Computed values

Calculations on C8H7N3S2 [P2_12_12_1] with r2SCAN+rVV10 shifted to the HSE06 gap yield a static refractive index n(0) of 2.12, an electronic dielectric constant of 4.48, an optical constant n at 589 nm of 2.31, a long-wavelength birefringence of 0.401, an optical anisotropy Δn (589 nm) of 0.574 and an Abbe number of 5.6.
Calculations on TiWMn [Cmcm] with r2SCAN yield a titanium 3d density of states at the Fermi energy per eV per titanium atom of 0.34, a tungsten 5d density of states at the Fermi energy per eV per tungsten atom of 0.28 and a manganese 3d density of states at the Fermi energy per eV per manganese atom of 0.33.
With r2SCAN, we obtain for Ba2Au3Ga4Sb [P-4m2] a crystal density of 8.88 g/cc.
Calculations on AgC4N3 [Ima2] with r2SCAN+rVV10 yield a shortest C–N bond length of 1.16 Å, a shortest C–C distance of 1.39 Å and a shortest Ag–N bond length of 2.12 Å.
Calculations on Sn3As2S6 [P-3] with r2SCAN+rVV10 yield a modulus of the sulfur nuclear quadrupole coupling e²Qq/h of 21.6 MHz and a highest pure quadrupole resonance frequency of sulfur of 11.6 MHz.
Calculations on Ge(SeO3)2 [Pa-3] with r2SCAN yield an O 2p electron count per atom (filled states) of 4.9 and an occupied O 2p band centre relative to the VBM of -2.56 eV.
With r2SCAN, we obtain for Sr2CuO3 [Immm] a modulus of the copper nuclear quadrupole coupling e²Qq/h of 10.9 MHz and a highest pure quadrupole resonance frequency of copper of 5.97 MHz.
With r2SCAN+rVV10, we obtain for C10H16Ag2I4N4 [P-1] a stiffness coefficient c24 of 1.4 GPa, a stiffness coefficient c25 of -0.3 GPa, a stiffness coefficient c26 of -1.9 GPa, a stiffness coefficient c34 of 0.3 GPa, a stiffness coefficient c35 of 0.2 GPa and a stiffness coefficient c36 of -2.5 GPa.
With HSE06, we obtain for C10H13N5O4 [P21] a computed energy gap of 4.7 eV.
Calculations on CsMgPuTe3 [Cmcm] with r2SCAN+rVV10 yield a Bader volume averaged over Cs sites of 40.3 Å³, a Bader volume averaged over Mg sites of 7.2 Å³, a Bader volume averaged over Pu sites of 23.4 Å³ and a Bader volume averaged over Te sites of 53.0 Å³.
With r2SCAN, we obtain for MgFe2Rh4Al [P4/mmm] a Fe 3d electron count per atom (filled states) of 6.4, an EF-referenced center of mass of the occupied Fe 3d partial DOS of -3.90 eV, a Rh 4d electron count per atom (filled states) of 8.5, an EF-referenced center of mass of the occupied Rh 4d partial DOS of -2.80 eV, an Al 3p electron count per atom (filled states) of 2.3 and an EF-referenced center of mass of the occupied Al 3p partial DOS of -3.91 eV.
Calculations on MgGa4Al3 [Pmma] with r2SCAN yield a real dielectric function ε1(633 nm) of -58 and an Im(ε) at 633 nm of 22.
With r2SCAN, we obtain for HoCrO4Br [C2/m] a formation energy per atom of -2.4 eV per atom.
Calculations on CaPtCuGa2 [I-4m2] with r2SCAN yield a R(450 nm) of 51 %, a R(550 nm) of 68 %, a R(633 nm) of 74 % and a R(650 nm) of 75 %.
With r2SCAN+U, we obtain for NaTlNpF6 [P-31c] a mean Bader charge on sodium atoms of 0.91 e, a mean Bader charge on thallium atoms of 0.92 e, a mean Bader charge on neptunium atoms of 2.77 e and a mean Bader charge on fluorine atoms of -0.77 e.
With r2SCAN, we obtain for PdAuGa [P-62m] a mean Bader charge on palladium atoms of -0.27 e, a mean Bader charge on gold atoms of -0.41 e and a mean Bader charge on gallium atoms of 0.68 e.